Computed values

compound & symmetry & method & bulk modulus [GPa] \\
\hline
VBa$_{3}$O$_{5}$ & I4/mcm & r2SCAN+U & 77 \\
Zn$_{3}$Mg$_{3}$As$_{4}$ & Cm & r2SCAN & 57 \\
YbGa2Al2 & I4/mmm & r2SCAN & 71 \\
Au$_{5}$GeSb$_{4}$ & I4/mmm & r2SCAN & 92 \\
Mn$_{6}$NbGe$_{6}$ & P6/mmm & r2SCAN & 149 \\
Ho-Ni-Sn compound Ho2NiSn6 & Cmmm & r2SCAN & 71 \\
Ta2NbAu2 & I4/mmm & r2SCAN & 203 \\
Ag$_{2}$Pd$_{5}$Ta & I4/mmm & r2SCAN & 165 \\
Ca2Cu3ZnP4 & P-4m2 & r2SCAN & 94 \\
Ga$_{3}$AgMg$_{2}$ & Pmm2 & r2SCAN & 65 \\
Zr2P & Pnma & r2SCAN & 128 \\
Ru$_{2}$MgBa$_{3}$O$_{9}$ & P6$_{3}$/mmc & r2SCAN & 118 \\
Ga$_{2}$V$_{4}$CN & P$\bar{3}$m1 & r2SCAN & 192 \\
C13H11CoNO6 & P-1 & r2SCAN+rVV10 & 30 \\
ZnRuZr$_{6}$ & I4/mmm & r2SCAN & 113 \\
Pd$_{21}$Ge$_{8}$ & I4$_{1}$/a & r2SCAN & 169 \\
YCu6Al6 & Immm & r2SCAN & 124 \\
Na$_{2}$Ni(SeO$_{4}$)$_{2}$·2H$_{2}$O & P$\bar{1}$ & r2SCAN+U & 50 \\
Al$_{3}$FeZn$_{2}$O$_{8}$ & R$\bar{3}$m & r2SCAN+U & 204 \\
CrTiSb & Pnma & r2SCAN & 94 \\
Cu$_{2}$PuSi$_{2}$ & I4/mmm & r2SCAN & 120 \\
MnP3 & Pnma & r2SCAN & 110 \\
Al$_{2}$Ir$_{2}$Fe$_{2}$TaTi & P$\bar{4}$m2 & r2SCAN & 212 \\
Tl2Ag2PuSe4 & C2/m & r2SCAN+rVV10 & 42 \\